First-principles data

- LuHBr2 in P63/mmc: PBE calculated least direct gap 3.89 eV
- NaScTe2 in R-3m: HSE06 calculated least direct gap 2.15 eV
- BaCu$_{2}$ThSe$_{4}$ in Cm: r2SCAN+rVV10 calculated least direct gap 1.38 eV
- MnSn$_{2}$Te$_{3}$ in P4/nmm: HSE06 calculated least direct gap 0.55 eV
- ZnPt(CN)$_{4}$ in P4/nmm: r2SCAN calculated least direct gap 2.92 eV
- LaAsTe in P2$_{1}$/m: HSE06 calculated least direct gap 0.82 eV
- Ca2SbF4 in P-3m1: r2SCAN calculated least direct gap 2.07 eV
- TiSi2O6 in C2: r2SCANh calculated least direct gap 5.89 eV, density 2.60 g/cm³, energy above competing phases 54 meV/atom
- LiBS2 in I-42d: HSE06 calculated least direct gap 3.38 eV
- Cs$_{2}$Rb$_{2}$KF$_{5}$ in P4$_{2}$/m: HSE06 calculated least direct gap 7.31 eV
- TlNdTe$_{2}$ in R$\bar{3}$m: r2SCAN+rVV10 (remark: 4f levels left out) calculated least direct gap 1.51 eV
- Cu$_{2}$InAlTe$_{4}$ in I$\bar{4}$: HSE06 calculated least direct gap 1.55 eV
- BaHo$_{2}$NiO$_{5}$ in Immm: HSE06 (remark: 4f levels left out) calculated least direct gap 3.86 eV
- Cs$_{2}$KCuF$_{6}$ in Fm$\bar{3}$m: PBE calculated least direct gap 1.37 eV
- BaLu$_{3}$ZrN$_{5}$ in P2$_{1}$/m: HSE06 calculated least direct gap 0.61 eV
- CaCuOBr in R$\bar{3}$m: HSE06 calculated least direct gap 3.88 eV
- AgPdF$_{6}$ in P$\bar{1}$: PBE calculated least direct gap 0.12 eV
- CsRu(PO$_{4}$)$_{2}$ in C2/m: r2SCAN calculated least direct gap 1.00 eV
- KNaAu2O4 in Amm2: HSE06 calculated least direct gap 3.04 eV
- MgAuF$_{5}$ in P$\bar{1}$: HSE06 calculated least direct gap 4.52 eV
- Tl$_{3}$PO$_{4}$ in P6$_{3}$: r2SCAN calculated least direct gap 3.17 eV
- NaGeIrO4 in P4122: r2SCAN calculated least direct gap 2.72 eV
- NaAlSi$_{5}$ in Cmc2$_{1}$: r2SCAN+D3 calculated least direct gap 0.22 eV
- double perovskite LiLa$_{2}$OsO$_{6}$: r2SCAN calculated least direct gap 1.30 eV